Computed values

Ti2MoSb (P4/mmm), Ag substituting for Ti, 1 in 16 / r2SCAN / substitution energy: 2.07 eV
SrPd3Si (C2/m), platinum atom occupying a palladium lattice site (12-fold site), substituted fraction x = 1/18 / r2SCAN / substitution energy: -0.35 eV
Sc7Sn2Te2 (Imm2) / PET-OMat-S (machine-learned potential) / Debye temperature derived from elastic moduli: 280.4 K
Au5In (P2/m), (110) surface, 11.4 Å film / vdW-DF3-opt1 (remark: doubtful: it includes the strain energy of another functional's geometry) / specific surface energy: 0.89 J m-2
Ir2Si (Pnma), iron atom occupying a silicon lattice site, substituted fraction x = 1/8 / HSE06 / D(E) averaged from about 0.4 eV below to about 0.4 eV above EF: 0.294 states/eV per atom / spin polarization P close to the Fermi level: 9.56 % / net spin magnetic moment per cell: 5.172 μB / maximum local spin moment: 3.666 μB
Zn2Hg3Se2Te3 (Cm) / M06-SX (remark: doubtful: it includes the strain energy of another functional's geometry) / Zn5Se2Te3–Hg5Se2Te3 mixing energy (Imm2 endmembers as reference): 2.711 meV per atom
YSc3In3N7 (Cm), mercury atom occupying an indium lattice site (site 2 of 3), substituted fraction x = 1/9 / r2SCAN / lattice parameter along the a axis: 14.38 angstrom / unit-cell parameter b: 3.297 angstrom / c: 7.960 angstrom / average distance from the impurity site to the 6 nearest atoms: 2.458 angstrom / lattice volume change on a per-atom basis: 0.622 %
Mg2Cd3STe4 (Imm2) / r2SCAN / harmonic mean of the directional hole effective masses: 0.490 m0
Hg2Zn2S3Te (P3m1), (11-20)-oriented surface, slab thickness = 8.1 Å / HISS (remark: doubtful: it includes the strain energy of another functional's geometry) / specific surface energy: 0.09 J m-2
Sc3O (P6322), (11-20)-oriented surface, slab thickness = 13.9 Å / SevenNet-0 (machine-learned potential) / specific surface energy: 0.83 J m-2
MnSbS2Cl (Pnma), (010)-oriented surface, slab thickness = 7.5 Å / r2SCAN (remark: not the ground state) / theoretical bandgap: 1.61 eV
NaAlP2Se6, freestanding sheet / MS0 / IP: 6.48 eV
La6PSb5 (C2/m), (010)-oriented surface, slab thickness = 6.8 Å / LDA (remark: doubtful) / D(E) averaged from about 0.2 eV below to about 0.2 eV above EF: 0.642 states/eV per atom
Ag2TlAlS4 (I-4), Zn substituting for Ag (site 1 of 2), 1 in 8 / HSE06 (remark: doubtful: it includes the strain energy of another functional's geometry) / substitution energy: -0.31 eV
PdZn5 (P-62m), neutral palladium vacancy, 36 atoms/cell / r2SCAN+SOC / D(E) averaged from about 0.4 eV below to about 0.4 eV above EF: 0.248 states/eV per atom
Sc2TaNbGe2, (001)-oriented film, approximately 15 Å thick, with Zr on the outermost Sc sites / HISS / electron work function: 2.71 eV
PdAuNiSn2 (P3m1) / PBEsol / theoretical bandgap: 0.00 eV
CaMgAg4 (F-43m), Li substituting for Mg, 1 in 4 / r2SCAN+D3(BJ) (remark: doubtful: it includes the strain energy of another functional's geometry) / substitution energy: 0.00 eV
CaZnAl (Imm2), (100)-oriented surface, slab thickness = 6.8 Å / EV93 / D(E) averaged from about 0.2 eV below to about 0.2 eV above EF: 0.650 states/eV per atom
Pb5SnS2Te4 (Pm), sodium atom occupying a lead lattice site (site 3 of 5), substituted fraction x = 1/10 / HSE06 (remark: doubtful: it includes the strain energy of another functional's geometry) / substitution energy: -0.49 eV
MoVC2, (10-10) film, about 10 Å thick, with Ge for the outermost C / HISS / D(E) averaged from about 0.2 eV below to about 0.2 eV above EF: 0.488 states/eV per atom
LaPdMnGe2 (I-4m2), (100)-oriented surface, slab thickness = 8.5 Å / PBEsol / net magnetization: 0.64 μB/atom
InAu2SnBi (C2/m) / r2SCAN / D(E) averaged from about 0.2 eV below to about 0.2 eV above EF: 0.396 states/eV per atom
In5GaP3As3 (Pmm2), neutral native gallium interstitial, 24 atoms/cell / PBEsol / theoretical HOMO-LUMO energy gap ΔEHL: 0.000 eV
nickel(II) orthosilicate spinel, cadmium atom occupying a nickel lattice site, substituted fraction x = 1/8 / r2SCAN-L (remark: doubtful: it includes the strain energy of another functional's geometry) / substitution energy: 0.36 eV
LuBi2O4I (P4/mmm), Yb substituting for Lu, 1 in 4 / HSE06 (remark: 4f levels left out) / theoretical width of the largest electronic gap close to EF: 2.285 eV / theoretical HOMO-LUMO energy gap ΔEHL: 0.000 eV
PdZnF6 (R-3), (11-20)-oriented surface, slab thickness = 12.5 Å / r2SCAN / specific surface energy: 0.82 J m-2
KRbNaIrBr6 (Cm) / r2SCANh / theoretical bandgap: 2.91 eV
Mo5Ge3C (P63/mcm), neutral C vacancy, 36-atom cell, from the pure elements / TM (remark: doubtful: it includes the strain energy of another functional's geometry) / formation enthalpy: 0.66 eV
AgCdHgAlTe4 (I-4) / LDA / AgHg2AlTe4–AgCd2AlTe4 mixing energy (I-42m endmembers as reference): 0.669 meV per atom / Hill shear modulus: 15.62 GPa / Young's modulus (Voigt–Reuss–Hill average): 42.62 GPa / highest zone-center phonon frequency of the computed cell: 306.0 cm⁻¹ / Poisson's ratio (Voigt–Reuss–Hill average): 0.364 / polycrystalline longitudinal elastic wave velocity vl: 3.402 km s⁻¹
LuTeH (P-6m2), (11-20) surface, 3.9 Å film / HISS / IP: 6.51 eV
WAlO4 (Cmmm), scandium atom occupying a tungsten lattice site, substituted fraction x = 1/4 / r2SCAN / substitution energy: -3.54 eV